DFT-PBEsol run on Zr5Al3 [I4/mcm] finished: average DOS within approximately ±0.4 eV of the Fermi level = 1.094 states/eV per atom
r²SCAN-L run on Cu10Sn3 [P63/m] finished: average DOS within approximately ±0.4 eV of the Fermi level = 0.225 states/eV per atom
DFT-PBEsol run on Ni3InN [Pm-3m], Sc substituting for In, 1 in 8 finished: average DOS within approximately ±0.4 eV of the Fermi level = 0.481 states/eV per atom
HLE17 run on Ni5GaAs [P4/mmm] finished: average DOS within approximately ±0.4 eV of the Fermi level = 0.343 states/eV per atom
DFT-r2SCAN run on Ca2AgGa6Sn [C222], strontium atom occupying a calcium lattice site (Sr_Ca), 1 of 6 replaced finished: average DOS within approximately ±0.4 eV of the Fermi level = 0.224 states/eV per atom
DFT-PBEsol run on Ag2Cu3Al8 [Cmmm], neutral aluminum-site vacancy (V_Al) (10-fold site), supercell of 26 atoms finished: average DOS within approximately ±0.4 eV of the Fermi level = 0.276 states/eV per atom
DFT-HSE06 run on SrPdPO5 [C2/c], silver atom occupying a palladium lattice site (Ag_Pd), 1 of 4 replaced (remark: doubtful: a missing or small moment may come from starting with too little spin, or none) finished: average DOS within approximately ±0.4 eV of the Fermi level = 0.091 states/eV per atom
DFT-HSE06 run on Mg2ZrRh [F-43m] finished: average DOS within approximately ±0.4 eV of the Fermi level = 0.752 states/eV per atom
DFT-HSE06 run on CaSc2In9 [P4/mmm], neutral scandium self-interstitial (Sc_i), supercell of 24 atoms finished: average DOS within approximately ±0.4 eV of the Fermi level = 0.403 states/eV per atom
r²SCAN+SOC run on Au4Cu2LiZn2 [C2/m] finished: average DOS within approximately ±0.4 eV of the Fermi level = 0.256 states/eV per atom, ΔE_mix vs. C2/m Au4Cu2Zn3 and C2/m Au4Cu2Li3 = -9.343 meV per atom
TPSS run on TaVB2 [Pm] finished: average DOS within approximately ±0.4 eV of the Fermi level = 0.282 states/eV per atom
vdW-DF3-opt1 run on Nb3Mo3PbSi [R3] finished: average DOS within approximately ±0.4 eV of the Fermi level = 0.501 states/eV per atom
MS-B86bl run on Sn2Si9C [P3m1] finished: average DOS within approximately ±0.4 eV of the Fermi level = 0.151 states/eV per atom
GAM run on Ti2In5 [P4/mbm], tin atom occupying a titanium lattice site (Sn_Ti), 1 of 8 replaced finished: average DOS within approximately ±0.4 eV of the Fermi level = 0.638 states/eV per atom
DFT-PBEsol run on TiSn3S4Te4 [C2/m] finished: average DOS within approximately ±0.4 eV of the Fermi level = 0.377 states/eV per atom
DFT-HSE06 run on Co9PdB4P2 [Cmme], middle pair finished: average DOS within approximately ±0.4 eV of the Fermi level = 0.188 states/eV per atom, spin polarization ratio near the Fermi energy = 8.82 %, net spin magnetization integrated over the cell = 23.13 Bohr magnetons, max. atomic spin moment ms = 1.489 Bohr magnetons
DFT-PBEsol run on V4Co5Pd [Cm] finished: average DOS within approximately ±0.4 eV of the Fermi level = 1.238 states/eV per atom, spin polarization ratio near the Fermi energy = -0.56 %, max. atomic spin moment ms = 0.136 Bohr magnetons, ΔE_mix vs. Cmcm V2Co3 and Cmcm V2Pd3 = 38.24 meV per atom
DFT-HSE06 run on Zr2PtGe2 [P4/mbm], neutral zirconium-site vacancy (V_Zr), supercell of 30 atoms (remark: doubtful: the average over energy may be far from the value at the Fermi level itself, and can even change the other way) finished: average DOS within approximately ±0.4 eV of the Fermi level = 0.334 states/eV per atom
rev-vdW-DF2 run on Ca2AgPdZn [C2/c] finished: average DOS within approximately ±0.4 eV of the Fermi level = 0.501 states/eV per atom
DFT-r2SCAN run on BaAuIn2Ge [I4mm] finished: average DOS within approximately ±0.4 eV of the Fermi level = 0.332 states/eV per atom
optPBE-vdW run on TiPd14Sn [P4/mmm], neutral palladium-site vacancy (V_Pd) (site 4 of 5), supercell of 32 atoms finished: average DOS within approximately ±0.4 eV of the Fermi level = 0.984 states/eV per atom
PBEsol+SOC run on UFeGa [P-62m] finished: average DOS within approximately ±0.4 eV of the Fermi level = 1.747 states/eV per atom, max. atomic spin moment ms = 0.416 Bohr magnetons, maximum on-site orbital magnetic moment (absolute value) = 0.373 Bohr magnetons
WC run on Co3Ga2Al [P4/mmm] finished: average DOS within approximately ±0.4 eV of the Fermi level = 0.591 states/eV per atom
r²SCAN+D3(BJ) run on Hf2TaSnS8 [P3m1], titanium atom occupying a hafnium lattice site (Ti_Hf) (site 2 of 2), 1 of 8 replaced finished: average DOS within approximately ±0.4 eV of the Fermi level = 0.212 states/eV per atom